Computed values

r2SCAN meta-GGA predicts that Cl diffusion along the Σ9 (114)[1-10] symmetric tilt grain boundary in fcc Rh (remark: this method missed its lab check) has an E_a along [1-10], with any defect formation energy included of 1.76 eV and an E_a along [22-1], with any defect formation energy included of 2.29 eV.